Calculated properties

Q: What does r²SCAN+D4 give for hexagonal Fe$_2$BP$_3$O$_{12}$ (P6$_3$/m)?
A: The formation energy from the elements is -2.27 eV/atom.

Q: What does hybrid DFT (HSE06) give for tetragonal Pb$_3$O$_4$ (P4$_2$/mbc) (with r2SCAN cell and atomic positions)?
A: The calculated E$_{gap}$ is 2.09 eV.
Experiment gives it a band gap of 2.1 eV (n-type).

Q: What does MS2 give for B2 ScCu (Pm$\bar{3}$m)?
A: The formation energy from the elements is -0.26 eV/atom.

Task: estimate the r²SCAN-L result for rock salt NbC.
Answer: formation energy from the elements -0.60 eV/atom
Experimentally, it has a formation enthalpy of -33 kcal/mol, or -0.716 eV/atom (NaCl type, 298 K).